Computed values

GGA-PBEsol gives Sn4CdS5 (No. 79) a volume of 23 Å³ per atom.